Simulation summary

According to r²SCAN+rVV10, hexagonal AlN (0001)B with a cubic CoSi (111) overlayer, coincidence cell 2 has a shortest distance across of 2.08 Å and an interface dipole of -0.0107 eV.

At the G0W0 with spin-orbit coupling level, CsK2YNb2O8 in P-3 shows a calculated band gap of 6.90 eV.

According to r2SCAN, Sr2MgMn2As2O2 in I4/mmm has a density of 5.12 g/cm³, an energy above competing phases of -6 meV/atom and a cohesive energy of 4.42 eV/atom.

At the r²SCAN+rVV10 with HSE06 band edges level, Fm-3m PbF2(111) on P63/mmc BN(0001) shows a valence offset (film less substrate) of -0.515 eV and a conduction offset (film less substrate) of -0.604 eV.